DFT results

Q: What does r2SCAN+rVV10 give for Cu5TeS4 in P-3m1?
A: The density is 5.33 g/cm³, the energy above competing phases is 15 meV/atom, the cohesive energy is 3.78 eV/atom and the states at Fermi level is 0.52 per eV per atom.

Task: estimate the PBEsol result for SrV3Sb4 in Fmmm.
Answer: density 7.24 g/cm³, energy above competing phases 34 meV/atom and states at Fermi level 0.72 per eV per atom

Q: What does r2SCAN+U give for HfO2 in P21/m?
A: The density is 10.06 g/cm³.
When HfO2 (tetragonal, P42/nmc) is measured, the density is 10 g/cm³ (high-temperature form).

Q: What does r2SCAN+rVV10 give for CuPdP2O7 in Cc?
A: The density is 4.39 g/cm³ and the cohesive energy is 4.96 eV/atom.

Q: What does r2SCAN give for W4MnSi2 in P2_1?
A: The density is 14.04 g/cm³, the energy above competing phases is 83 meV/atom, the cohesive energy is 6.45 eV/atom and the states at Fermi level is 0.37 per eV per atom.

Q: What does r2SCAN give for MgCoC in P63/mmc?
A: The density is 4.61 g/cm³, the energy above competing phases is 301 meV/atom, the cohesive energy is 4.38 eV/atom and the states at Fermi level is 0.53 per eV per atom.

Task: estimate the r2SCAN+U result for SrBiCoSbO6 in Pc.
Answer: density 7.37 g/cm³ and energy above competing phases 21 meV/atom

Q: What does r2SCAN+U give for SrFe2O3(O2) in Amm2?
A: The density is 4.47 g/cm³ and the energy above competing phases is 152 meV/atom.

Task: estimate the HSE06+D3 result for Tl6Se2S in R-3.
Answer: density 8.75 g/cm³ and energy above competing phases 20 meV/atom

Q: What does r2SCAN give for ThFeAsN in P4/nmm?
A: The density is 8.63 g/cm³, the energy above competing phases is -95 meV/atom and the cohesive energy is 5.82 eV/atom.

Task: estimate the r2SCAN+U+rVV10 result for FeSeF7 in R3c.
Answer: density 2.87 g/cm³ and energy above competing phases 46 meV/atom

Task: estimate the r2SCAN+rVV10 result for HgBeO2 in P4_12_12.
Answer: density 9.17 g/cm³, energy above competing phases 137 meV/atom and cohesive energy 4.18 eV/atom

Task: estimate the r2SCAN result for MnZn2As2 in R-3m.
Answer: density 5.98 g/cm³, energy above competing phases 41 meV/atom, cohesive energy 2.63 eV/atom and states at Fermi level 0.05 per eV per atom

Task: estimate the r2SCAN result for AuRuO3 in C2/m.
Answer: density 7.89 g/cm³, cohesive energy 4.33 eV/atom and states at Fermi level 0.313 per eV per atom

Q: What does r2SCAN give for SrReO3 in Cmc2_1?
A: The density is 8.42 g/cm³, the energy above competing phases is 79 meV/atom and the cohesive energy is 5.87 eV/atom.

Q: What does r2SCAN+rVV10 give for YZr2Te3 in Cm?
A: The density is 7.06 g/cm³, the energy above competing phases is 66 meV/atom, the cohesive energy is 5.17 eV/atom and the states at Fermi level is 0.33 per eV per atom.